Computed values

1. Br4CsH2K (I422): SCAN ΔH_mix relative to KHBr2 (I4/mcm) and CsHBr2 (I4/mcm) 16.88 meV/atom